Formula; Symmetry; Method; Result
RuSi2; Cmce, No. 64; Boltzmann equation in the hybrid HSE06; "coherence fraction κC/κL at 300 K (HSE06, BTE) 2.26 %; κL,max/κL,min at 300 K (HSE06, BTE) 1.13; phonon thermal conductivity κph in the direction where it is lowest, from the Boltzmann equation with HSE06 at 300 K 20.95 W/mK; phonon ⟨Γ/ω⟩ at 300 K (HSE06, BTE) 0.37 %; average lattice thermal conductivity at 300 K from the Boltzmann transport equation (HSE06) 22.26 W/mK; isotropically averaged κph for 20 nm grains at 300 K at the HSE06 level 6.6 W/mK"
magnesium orthotellurate; R-3, No. 148; Boltzmann equation in the hybrid HSE06; "coherence fraction κC/κL at 300 K (HSE06, BTE) 8.33 %; κL,max/κL,min at 300 K (HSE06, BTE) 1.01; phonon thermal conductivity κph in the direction where it is lowest, from the Boltzmann equation with HSE06 at 300 K 7.44 W/mK; HSE06 average phonon linewidth-to-frequency ratio at 300 K 1.8 %; orientation-averaged phonon thermal conductivity at 300 K calculated with the HSE06 hybrid functional 7.46 W/mK"
ordered AgIn0.5Ga0.5Te2; I-4, No. 82; Boltzmann equation in the hybrid HSE06; "coherence fraction κC/κL at 300 K (HSE06, BTE) 3.61 %; κL,max/κL,min at 300 K (HSE06, BTE) 1.01; phonon thermal conductivity κph in the direction where it is lowest, from the Boltzmann equation with HSE06 at 300 K 2.01 W/mK; phonon ⟨Γ/ω⟩ at 300 K (HSE06, BTE) 3.24 %; orientation-averaged phonon thermal conductivity at 300 K calculated with the HSE06 hybrid functional 2.02 W/mK"
BaZrTe3; Pnma, No. 62; Boltzmann equation in the hybrid HSE06; "coherence fraction κC/κL at 300 K (HSE06, BTE) 13.67 %; phonon ⟨Γ/ω⟩ at 300 K (HSE06, BTE) 2.86 %"